Simulation summary

Fe4Pt5Ni4 in I4/m, (101)-oriented surface, t_film = 6.9 Å by EAM (force field) → surface formation energy 2.81 J m⁻²
stannite Cu2HgSnTe4, Mn(Sn), site fraction 1/4 by r2SCAN+rVV10 (remark: doubtful: the moment doesn't fit the electron count, so bands are partly filled on this k-mesh) → total magnetic moment per cell 3.815 Bohr magnetons, maximum site-projected spin moment 4.277 Bohr magnetons
Ba3Ge4 in Immm, (100)-oriented surface, t_film = 10.6 Å by HISS → average DOS within approximately ±0.2 eV of the Fermi level 0.291 states/eV per atom
Ir3InAl2 in P4/mmm, (110)-oriented surface, t_film = 8.4 Å by HSE06 → electron work function 4.92 eV
Sr2InNbO6 in P21/c by MACE-MPA-0 (machine-learned potential) → ΔE_f -2.73 eV/atom
Sc8AsP3Sb4 in I4/mmm by mBEEF → average DOS within approximately ±0.4 eV of the Fermi level 0.129 states/eV per atom
IrCu2Al3 in P4/mmm, neutral Ir(Cu), 24-atom simulation cell by HSE06 → average DOS within approximately ±0.4 eV of the Fermi level 0.215 states/eV per atom
Ba2TiMoO6 in I4/mmm by SCAN+rVV10 → average DOS within approximately ±0.4 eV of the Fermi level 0.351 states/eV per atom